Q: What does r²SCAN on HSE06 geometries give for an Ir_i center in 4H-SiC in P6_3mc, No. 186 (4H polytype, charge +2, spin 1/2, about Cs symmetry, nucleus: Si with 4 C at 1.76 to 2.04 Å and 1 Ir at 2.18 Å, 2.18 Å from the atom with the most spin) (remark: this charge is never the stable one; sensitive to the k-mesh; the isotropic part lacks core polarization)?
A: The ²⁹Si isotropic hyperfine coupling constant is -13.5 MHz and the anisotropic ²⁹Si hyperfine constant b (A∥ = a + 2b) is -6.80 MHz.